First-principles data

We ran DFT-PBEsol on MgRhRuZr (F-43m) and found that its bulk modulus K is 166 GPa.
When Ag3Al2Sr (P6/mmm) is calculated with DFT-HSE06, the bulk modulus K is 66 GPa.
When GeLa4O2Sn3Y4 (Amm2) is calculated with SevenNet-0 (machine-learned potential), the bulk modulus K is 64 GPa.
When AsMn2V (Fm-3m) is calculated with DFT-PBEsol, the bulk modulus K is 264 GPa.
When ordered In0.5Ga0.5Se (Pmma) is calculated with rVV10, the bulk modulus K is 29 GPa.
We ran DFT-PBEsol on ScCo2ZnGe2 (P-3m1) and found that its bulk modulus K is 133 GPa.
We ran MACE-MPA-0+D3(BJ) (machine-learned potential) on ordered Al0.5In0.5Se (Cm) and found that its bulk modulus K is 25 GPa.
We ran DFT-PBEsol on Ti3Cu2O (P4132) and found that its bulk modulus K is 177 GPa.
We ran DFT-PBEsol on CoRhTa2 (Pmmm) and found that its bulk modulus K is 251 GPa.
When ordered Sr0.2Ca0.8O (C2/m) is calculated with rigid-ion Morse (force field), the bulk modulus K is 108 GPa.
We ran DFT-PBEsol on AgNi2Sn4 (R-3m) and found that its bulk modulus K is 95 GPa.
We ran MACE-MPA-0 (machine-learned potential) on AsCa2Cu2Sb (P-6m2) and found that its bulk modulus K is 56 GPa.